Calculated properties

When a (100)-oriented Sr2InAs2 surface (space group Cmc21, No. 36) (4.3-Å-thick slab) is calculated with r²SCAN, the electron work function is 3.5 eV.

We ran LDA on a (110)-oriented Pt3Zn2 surface (space group P4/mmm, No. 123) (6.0-Å-thick slab) and found that its electron work function is 5.2 eV.

We ran AM05 on a (110) film of Fe4CoAl (about 8 Å thick, with In for the outermost Al) and found that its electron work function is 4.4 eV.

When a (110)-oriented TiIr2In surface (space group P4/mmm, No. 123) (8.4-Å-thick slab) is calculated with mBEEF, the electron work function is 4.7 eV.

When a (101)-oriented VCo4Al5 surface (space group P4/mmm, No. 123) (8.3-Å-thick slab) is calculated with GGA-PBEsol, the electron work function is 4.2 eV.

We ran HSE03 on a (11-20)-oriented Ta3NbC2N2 surface (space group P-6m2, No. 187) (6.0-Å-thick slab) and found that its electron work function is 4.3 eV.

We ran LDA on the (10-10) surface of NiRhF6 (space group R-3) (4.3 Å film) and found that its electron work function is 7.6 eV.

We ran r²SCAN on a (110)-oriented Sr2PdAg surface (space group Fm-3m, No. 225) (13.2-Å-thick slab) and found that its electron work function is 2.5 eV.